DFT results

| Crystal | Space group | System | lab value | Functional | Remark | Result |
|---|---|---|---|---|---|---|
| yttrium oxychloride | R$\bar{3}$m | - | - | r2SCAN | or more | electron effective mass in the heaviest direction 50 mₑ |
| Bi$_{2}$WSiO$_{8}$ | I$\bar{4}$ | - | - | r2SCAN | - | ΔH$_{f}$ -2.06 eV/atom |
| β-zirconium monosilicide | - | - | - | r2SCAN | - | shear modulus G 98.2 GPa; E-modulus 242 GPa |
| trisodium phosphate | Pmn2$_{1}$ | compare: structure | - | RPBE against the same structure | - | DFT-RPBE total energy minus that of the lower structure reported for this attempt -14 meV/atom |
| BaPbTi2O6 | I4mm | - | - | HSE06 | - | calculated E$_{g}$ 3.25 eV |
| NaLiTiS3 | Cm | - | - | G₀W₀@r2SCAN | - | minimum direct G0W0 band gap (r2SCAN starting point) 2.59 eV; r2SCAN-based G0W0 direct–fundamental gap difference 0.03 eV |
| ordered Sr$_{0.5}$Ca$_{0.5}$O$_{2}$ | I4$_{1}$/amd | - | - | HSE06 | - | ΔH$_{f}$ -1.87 eV/atom |
| yttrium hydride oxide | Pnma | - | YHO (fcc): optical gap = 3.6 eV (film, direct allowed transitions, approximate value) | HSE06 | - | calculated E$_{g}$ 3.97 eV |
| PtGaGe | Pnma | wavelength: 633, thickness: 10 | - | PBEsol | - | C* 3; solar absorptance of a flat surface 33 %; visible light transmission (VLT) at 10 nm film thickness 26 %; width of the photon-energy range with indefinite permittivity 0.00 eV; absolute reflectance anisotropy between polarizations at 633 nm 3 points |
| CdHSBr | P6$_{3}$mc | - | - | HSE06+D3 | - | total magnetic moment per atom 0.00 Bohr magnetons per atom |
| cotunnite-type strontium hydride | - | - | density = 3.269 g/cm³ (orthorhombic) | optB86b-vdW | - | theoretical density 3.40 g/cm^3; energy relative to the most stable decomposition products -552 meV/atom |
| Cs2LiAlCl6 | P-3m1 | - | - | r2SCAN+rVV10 | - | theoretical density 3.26 g/cm^3; atomization energy per atom 3.68 eV/atom |
| CsRb(N3)2 | P4/mcc | - | - | r2SCAN | with a line 88% as strong at 124 cm⁻¹ | dominant Raman peak position (120–400 cm⁻¹ window) 153 cm-1 |
| Au$_{5}$Cd | P$\bar{6}$2m | - | - | r2SCAN | - | calculated E$_{g}$ 0.00 eV |
| AuNbO2Br4 | I4/m | - | - | r2SCAN+rVV10 | - | theoretical density 5.49 g/cm^3; energy relative to the most stable decomposition products 406 meV/atom; atomization energy per atom 3.64 eV/atom; DOS(E$_{F}$) 0.26 per eV per atom |
| BiMgI$_{2}$ | R$\bar{3}$m | - | - | rev-vdW-DF2 | - | total magnetic moment per atom 0.00 Bohr magnetons per atom |
| bismuth(III) sulfide | R$\bar{3}$m | - | Bi2S3 (Pnma): cohesive energy = 1393.7 kJ/mol (298 K, enthalpy of atomisation at 298.15 K); Bi2S3 (orthorhombic, Pnma): density = 6.78 g/cm³ (298 K) | r2SCAN+rVV10 | - | theoretical density 6.52 g/cm^3; energy relative to the most stable decomposition products 33 meV/atom; atomization energy per atom 3.29 eV/atom |
| Pr$_{4}$O$_{5}$Se | Pm | - | - | r2SCAN, of the electrons alone, at long wavelengths | - | RI 2.189; birefringence Δn 0.029 |
| KCu$_{2}$NbS$_{4}$ | Ama2 | - | - | r2SCAN | - | total magnetic moment per atom 0.00 Bohr magnetons per atom |
| HgPtS$_{2}$ | I4$_{1}$/a | - | - | r2SCAN+rVV10 | - | ΔH$_{f}$ -0.33 eV/atom |
| NaNbTe2 | P6_3/mmc | gap: HSE06, wavelength: 1064, thickness: 500 | - | an independent-particle absorption spectrum (r2SCAN+rVV10, shifted to HSE06's gap) | - | calculated optical absorption edge minus bandgap 0.31 eV; polarization anisotropy of the absorption onset 0.45 eV |
| Dy$_{5}$ZrS$_{8}$ | Immm | - | - | PBEsol | - | theoretical density 6.12 g/cm^3; DOS(E$_{F}$) 0.34 per eV per atom |
| BiMg$_{2}$O$_{2}$(PO$_{4}$) | Cmcm | - | - | HSE06 | - | ε$_{inf}$ 3.17; min ω$_{opt}$(Γ) 48 cm-1; highest zone-centre phonon wavenumber with the longitudinal-optical (LO) correction 1177 cm-1 |
| orthorhombic stannous chloride | - | - | band gap = 3.9 eV | HSE06 | - | calculated direct band gap 3.72 eV |
| NaGeBr$_{3}$ | R$\bar{3}$ | - | - | r2SCAN | - | frequency of the highest optical mode at q = 0 neglecting LO–TO splitting 212 cm-1; dominant Raman peak position (120–400 cm⁻¹ window) 179 cm-1; absolute Raman efficiency of the dominant line in the 120–400 cm⁻¹ window 777.2 10⁻⁹ per cm and steradian; total Raman scattering efficiency in the 120–400 cm⁻¹ range (excluding LO modes) 1291.2 10⁻⁹ per cm and steradian; peak area of the strongest Raman mode in the 120–400 cm⁻¹ region normalized to the area of the entire spectrum 25 % |
| IrGa$_{3}$ | Pnma | - | - | PBE | - | calculated E$_{g}$ 0.00 eV |
| SrBeAsP | P2$_{1}$/m | - | - | r2SCAN | - | total magnetic moment per atom 0.00 Bohr magnetons per atom |
| LiTiPd2 | I4/mmm | - | - | r2SCAN, for the best-conducting or the mean polarisation | above a zero of ε1 at 1.66 eV that is too damped to count | lowest plasmon excitation energy (polarization-averaged or polarized along the best-conducting direction) 10.37 eV |
| Rb$_{3}$(N$_{3}$)F$_{2}$ | C2/m | - | - | r2SCAN | - | volume 22.1 Å³/atom |
| ordered Rb$_{0.5}$K$_{0.5}$Cu$_{2}$Si | R$\bar{3}$m | - | - | r2SCAN | - | total magnetic moment per atom 0.00 Bohr magnetons per atom |
| AcBiI | Cmcm | wavelength: 633, thickness: 10 | - | r2SCAN, for the best-conducting or the mean polarisation | - | lowest plasmon excitation energy (polarization-averaged or polarized along the best-conducting direction) 11.28 eV; photon energy at which the interband ε$_{2}$ reaches 1 for the best-conducting or the mean polarization 0.44 eV |
| LuCoC | P4$_{2}$/mmc | - | - | r2SCAN, from the optical spectrum | - | intraband plasma frequency 2.62 eV |